Computed values

r2SCAN meta-GGA predicts that Sr4PtTi3O12 (space group P4/mnc, No. 128) has a crystal density of 6.10 g/cm³, an E_hull (compound itself excluded from the hull) of -5 meV atom⁻¹ and a cohesive energy (E_coh) of 6.06 eV atom⁻¹. r2SCAN meta-GGA gives the (001) surface of MgPt2Al2 (space group I4/mmm) (slab: large) a r2SCAN-calculated adsorption energy E_ads for CO of -1.40 eV.